Simulation summary

Task: estimate the r2SCAN result for BaMg4Ag2 (No. 166).
Answer: unscreened free-carrier plasma energy ħω_p 5.03 eV, lowest principal unscreened plasma frequency 2.93 eV, ħω of the lowest plasmon 8.32 eV, −Re(ε)/Im(ε) at a wavelength of 633 nm 0.77, solar-weighted absorptance of an optically thick sample 27 % and visible light transmittance of a 10 nm film 27 %

Q: What does r2SCAN give for Pt8CuGa2 (No. 12)?
A: The unscreened free-carrier plasma energy ħω_p is 3.74 eV, the lowest principal unscreened plasma frequency is 3.60 eV, the −Re(ε)/Im(ε) at a wavelength of 633 nm is 0.48, the solar-weighted absorptance of an optically thick sample is 33 %, the visible light transmittance of a 10 nm film is 21 % and the hyperbolic bandwidth is 0.00 eV.

Task: estimate the r2SCAN result for Ca2CuAu2 (No. 71).
Answer: real part of the dielectric function at 633 nm -12 and imaginary part of the dielectric function at 633 nm 6.4

Q: What does r²SCAN+rVV10 give for BaSbS2F (No. 2)?
A: The in-plane me* is 0.39 m_0, the electron density-of-states effective mass is 1.2 m_0, the conduction band effective density of states Nc at room temperature is 3.2e+19 cm^-3, the energy separation to the next conduction band is 0.37 eV, the hole mass is 4.4 m_0 and the effective mass of holes within the layers is 3.1 m_0.

Q: What does r²SCAN+rVV10 give for Ag2AuSiSe4 (No. 121)?
A: The occupied Se 4p band centre relative to EF is -3.28 eV.

Q: What does r2SCAN give for Mg2Pd3Al9 (C2/c)?
A: The principal component of the electric field gradient at the magnesium site is 0.28 ×10²¹ V/m², the magnesium electric field gradient (EFG) asymmetry parameter is 0.46, the magnitude of CQ(Mg) is 1.35 MHz and the highest nuclear quadrupole resonance frequency of magnesium is 0.390 MHz.

Task: estimate the r2SCAN result for Sr2MgZn4Si3 (P-4m2).
Answer: closest Zn–Si contact distance 2.47 Å, closest Mg–Zn contact distance 2.64 Å and closest Sr–Si contact distance 3.22 Å

Q: What does r2SCAN give for Ca3Ag4Al2 (No. 12)?
A: The reflection dip wavelength λ_dip is 740 nm and the reflectance at the dip is 64 %.

Task: estimate the r²SCAN+rVV10 result for HBr phase III (Cmc21).
Answer: bandgap pressure coefficient αP -16.7 meV/GPa, calculated volume deformation potential of the band gap aV 0.12 eV, calculated logarithmic volume derivative of the minimum direct bandgap 0.12 eV and K 7.4 GPa

Q: What does r2SCAN give for CsRbMgF4 (No. 107)?
A: The E_form is -3.35 eV atom⁻¹.

Task: estimate the r2SCAN result for Sr2Ca6Pd (No. 225).
Answer: D(EF) 0.57 per eV per atom

Q: What does GW (G0W0 from r²SCAN) give for Mn5O8 (No. 12)?
A: The calculated minimum direct energy gap is 2.20 eV, the calculated Eg (with SOC) is 2.05 eV, the VBM quasiparticle weight Z is 0.68 and the renormalisation factor Z at the conduction-band minimum is 0.67.